When RhRu2ScB2 [Cmmm] is calculated with HSE06 (remark: doubtful: it includes the strain energy of another functional's geometry), the energy of formation is -0.70 eV per atom.
We ran r2SCAN on PbSn2S2Se [Cmc21] and found that its mean electron mass is 0.29 electron masses.